Compound & Space group & System & Functional & Remark & Result \\
\hline
Cs$_{2}$VOF$_{5}$ & I4mm, no. 107 & - & GGA-PBEsol & - & lowest optical-branch frequency at the BZ center (negative for an imaginary mode) 53.16 1/cm; average high-frequency dielectric constant 2.390; directionally averaged long-wavelength refractive index 1.546; birefringence (n$_{e}$ − n$_{o}$) 0.032 \\
SnSi$_{4}$Ge$_{2}$C & Pm, no. 6 & +1% biaxial strain in the (001) plane & GGA-PBEsol & - & lowest optical-branch frequency at the BZ center (negative for an imaginary mode) 52.23 1/cm \\
Ga$_{2}$AlNAs$_{2}$ & I$\bar{4}$m2, no. 119 & at 10 GPa & PET-OMat-S (machine-learned potential) & - & lowest optical-branch frequency at the BZ center (negative for an imaginary mode) 59.13 1/cm \\
YPt$_{2}$Si$_{2}$ & I4/mmm, no. 139 & - & r2SCAN meta-GGA & - & lowest optical-branch frequency at the BZ center (negative for an imaginary mode) 57.51 1/cm \\
Re$_{2}$CoGa & F$\bar{4}$3m, no. 216 & on the lattice of Mn2CoGa & r2SCAN meta-GGA & - & lowest optical-branch frequency at the BZ center (negative for an imaginary mode) 176.7 1/cm \\
PbSnSSe & R3m & at 3 GPa & r2SCAN meta-GGA & - & lowest optical-branch frequency at the BZ center (negative for an imaginary mode) 43.34 1/cm \\
Zn2Cu & P4/nmm & -3.6% biaxial strain in the (001) plane, other dimensions held & PET-OMat-S (machine-learned potential) & - & lowest optical-branch frequency at the BZ center (negative for an imaginary mode) 77.68 1/cm \\
Na2TlInBr4 & P2/m & -3% uniaxial strain along [100] & r2SCAN meta-GGA & - & lowest optical-branch frequency at the BZ center (negative for an imaginary mode) 23.89 1/cm \\
Zn3SSeTe & Cm & - & SevenNet-0 (machine-learned potential) & - & lowest optical-branch frequency at the BZ center (negative for an imaginary mode) 57.28 1/cm \\
tin(II) oxide (SnO) & Pmn2$_{1}$, no. 31 & +2.4% shear strain between [100] and [001] & rev-vdW-DF2 & doubtful: it relaxed to a cell whose proportions differ from the given one's by over 8% & lowest optical-branch frequency at the BZ center (negative for an imaginary mode) 87.14 1/cm \\
zinc metasilicate ilmenite & - & -2.25% uniaxial strain along [1-100], other dimensions held & r2SCAN meta-GGA & - & lowest optical-branch frequency at the BZ center (negative for an imaginary mode) 154.9 1/cm \\
Cd3Zn2Se2Te3 & R3m & +1.5% biaxial strain in the (0001) plane & Stillinger-Weber (force field) & - & lowest optical-branch frequency at the BZ center (negative for an imaginary mode) 34.01 1/cm \\